Q: What does r2SCAN+rVV10 give for a free-standing (001) film of 6 cation layers cut from polar orthorhombic (Pca21) ZrO2 (polar axis c, at -1.5% biaxial strain, with 1 × (OH⁻ added on the positive face and H⁺ added on the negative face) per 26 Å² cell) (remark: not checked against measurements)?
A: The polar displacement in the film's middle as a share of the bulk's (along the bulk's direction) is 105 %, the polar displacement of the cations relative to the anions in the film's middle (in-plane magnitude) is 0.008 Å and the polar displacement of the cations relative to the anions in the film's middle (toward the positive face) is 0.318 Å.

Q: What does r2SCAN+rVV10 give for a free-standing (010) film of 6 cation layers cut from polar orthorhombic (Pca21) HfO2 (polar axis c, with 2 HF taken up on each face per 26 Å² cell) (remark: not checked against measurements)?
A: The polar displacement in the film's middle as a share of the bulk's (along the bulk's direction) is 101 %, the polar displacement of the cations relative to the anions in the film's middle (in-plane magnitude) is 0.290 Å and the polar displacement of the cations relative to the anions in the film's middle (out-of-plane magnitude) is 0.000 Å.

Task: estimate the r2SCAN+rVV10 result for a free-standing (011) film of 4 cation layers cut from polar orthorhombic (Pca21) Hf0.5Zr0.5O2 (polar axis c, Hf and Zr in alternate planes, with 3 H2O taken up on each face and 1 × (H⁺ taken off on the positive face and H⁺ added on the negative face) per 37 Å² cell) (remark: not checked against measurements).
Answer: polar displacement in the film's middle as a share of the bulk's (along the bulk's direction) 104 %, polar displacement of the cations relative to the anions in the film's middle (in-plane magnitude) 0.222 Å and polar displacement of the cations relative to the anions in the film's middle (toward the positive face) 0.207 Å